Simulation summary

An isolated sheet of trigonal As2Se3 (arsenic(III) selenide) in P-3m1 (2-layer slab) was studied in rVV10, where its conduction band minimum below the vacuum level equals 4.98 eV.
a monoclinic KAlTi2O6(110) slab in C2/c (13.5 Å thin film) was studied in GGA-PBEsol, where its conduction band minimum below the vacuum level equals 2.22 eV.
Within r²SCAN, an orthorhombic CrAsTe(100) slab in Pca21 (12.6 Å thin film) is found to have a conduction band minimum below the vacuum level of 4.80 eV.
Within r²SCAN, a trigonal CsLiZrF6(11-20) slab in P312 (8.2 Å thin film) is found to have a conduction band minimum below the vacuum level of 2.41 eV.
Within HSE03, the (001) surface of Sc2TiO5 in Cmcm (10.0 Å film) is found to have a conduction band minimum below the vacuum level of 3.26 eV.
Within HSE, a rhombohedral RbLi2InCl6(11-20) slab in R-3 (12.7 Å thin film) is found to have a conduction band minimum below the vacuum level of 3.48 eV.
Within HISS, an orthorhombic ScIn3GaN5(100) slab in Imm2 (6.9 Å thin film) (remark: doubtful: the cells may differ in a second way, such as a distortion that only some of them made, so their differences needn't come from the stated change) is found to have a conduction band minimum below the vacuum level of 3.99 eV.
a rhombohedral MgTi3O6(11-20) slab in R-3 (5.2 Å thin film) was studied in HSE, where its conduction band minimum below the vacuum level equals 3.18 eV.
The (110) surface of CoCrO4 in Cmcm (13.4 Å film) was studied in HSE12s (remark: doubtful: this k-mesh is coarse for a metal), where its conduction band minimum below the vacuum level equals 4.01 eV.
Within r2SCAN+D3(BJ), an isolated sheet of monoclinic MgBrAt in C2/m (2-layer slab) is found to have a conduction band minimum below the vacuum level of 2.49 eV.
Within DFT-LDA, the (001) surface of KCl3 in P-1 (22.8 Å film) is found to have a conduction band minimum below the vacuum level of 5.00 eV.
Within HISS, the (010) surface of Cd2SeTe in Cm (8.9 Å film) is found to have a conduction band minimum below the vacuum level of 3.74 eV.
a cubic Ba2AuP(110) slab in Fm-3m (8.3 Å thin film) was studied in r2SCAN+D3(BJ)-ATM+SOC, where its conduction band minimum below the vacuum level equals 2.51 eV.
Within DFT-LDA, an isolated sheet of monoclinic PbMnBr4 in P2/m (2-layer slab) is found to have a conduction band minimum below the vacuum level of 4.24 eV.
a cubic PbF3(001) slab in Fm-3m (9.0 Å thin film) was studied in DFT-LDA, where its conduction band minimum below the vacuum level equals 5.99 eV.
an orthorhombic PtSnSe(100) slab in Pca21 (12.5 Å thin film) was studied in r²SCAN, where its conduction band minimum below the vacuum level equals 4.71 eV.
An isolated sheet of triclinic TlAsS2 in P-1 (1-layer) was studied in SG4, where its conduction band minimum below the vacuum level equals 3.39 eV.
an orthorhombic Ga2NP(110) slab in Pmc21 (15.2 Å thin film) was studied in r2SCAN+D3(BJ)-ATM, where its conduction band minimum below the vacuum level equals 4.07 eV.
Within HSE, the (010) face of monoclinic ZnWO4 (zinc tungsten oxide) in P21/c (7.0 Å thin film) is found to have a conduction band minimum below the vacuum level of 4.76 eV.
a monoclinic Ba2SnTe3(001) slab in C2/c (4.5 Å thin film) was studied in HISS, where its conduction band minimum below the vacuum level equals 2.86 eV.
Within HSE, a rhombohedral Mg2Pb2SnS5(11-20) slab in R-3m (7.9 Å thin film) is found to have a conduction band minimum below the vacuum level of 3.06 eV.
Within HISS, a monoclinic In2Ga2P3As(010) slab in Cm (4.0 Å thin film) is found to have a conduction band minimum below the vacuum level of 3.49 eV.
Within GGA-PBEsol, a tetragonal MgZn2Te3(100) slab in I-4m2 (10.9 Å thin film) is found to have a conduction band minimum below the vacuum level of 3.51 eV.
Within HSE, the (11-20) surface of K3Cl2I in P-3m1 (6.9 Å film) is found to have a conduction band minimum below the vacuum level of 1.45 eV.